Calculated properties

HISS run on V_O–H complex near the o-Hf₀.₅Zr₀.₅O₂(100)/a-SiO₂ interface, 5.7 Å deep in a-SiO₂, measured from interface 1 (remark: one site in one model; the passivant doesn't stay bonded at the defect; includes a wider rearrangement of the stack; the same calculation in HSE06 missed its lab check) finished: Fermi energy, from the orthorhombic Hf₀.₅Zr₀.₅O₂ VBM, at which charge states +3 and +1 are equally stable = 2.82 eV